First-principles data

[r²SCAN+rVV10] Rb2GeCl4 (Pnma), (201) surface: surface energy = 0.2 J/m2
[r2SCAN] RhIrP(112) (P4/nmm): surface energy = 2.0 J/m2
[r2SCAN] BaPbHf2O6(11-23) (R3): surface energy = 1.3 J/m2
[r2SCAN] Ca2NbO4 (Pbca), (100) surface: surface energy = 1.1 J/m2
[r²SCAN+rVV10] Cs3Y6Sb2AsTe6(2-1-11) (P-31m): surface energy = 0.6 J/m2
[r²SCAN+rVV10] InSnNb2S4(0001) (P3m1): surface energy = 0.2 J/m2
[r2SCAN] Ba3AgCdS3F3(001) (Pmm2): surface energy = 0.5 J/m2
[r2SCAN] FeNiP6(100) (Pna21), no spin: surface energy = 0.9 J/m2
[r2SCAN] BaLaMgSbO6(110) (Pc) (remark: may be polar): surface energy = 1.3 J/m2
[r2SCAN] TmAl2Ge2(0001) (P-3m1): surface energy = 0.8 J/m2
[r2SCAN] Mg5Rh4Hg2(001) (I4/mmm): surface energy = 0.5 J/m2
[r2SCAN] BiSbO3(110) (P21212): surface energy = 0.2 J/m2
[r2SCAN] Ag24TaO4(PO4)7(110) (I23): surface energy = 0.5 J/m2
[r2SCAN] alpha-AlF3(11-20): surface energy = 1.1 J/m2
[r2SCAN] SnTaS4(10-15) (P3m1): surface energy = 0.3 J/m2
[r2SCAN] CaAl3 (P63/mmc), (11-20) surface: surface energy = 0.8 J/m2
[r²SCAN+rVV10] Ag2CdGeS4 (Pc), (110) surface: surface energy = 0.4 J/m2
[r2SCAN] sulvanite-type Cu3VSe4(311) (remark: may be polar): surface energy = 0.6 J/m2
[r2SCAN] Y2Hf7N10(001) (C2/m): surface energy = 1.1 J/m2
[r²SCAN+rVV10] ZnIn2GeP4(110) (I-42m): surface energy = 0.9 J/m2
[r2SCAN] Ta2NbRe2 (I4/mmm), (103) surface: surface energy = 3.4 J/m2
[r²SCAN+rVV10] InGaSe3 (R3m), (0001) surface (remark: may be polar): surface energy = 0.2 J/m2
[r2SCAN] Rb2CuSbSe4 (I-4), (100) surface: surface energy = 0.2 J/m2
[r²SCAN+rVV10] BaPtBi(310) (F-43m) (remark: perhaps lowered by a distortion): surface energy = 0.3 J/m2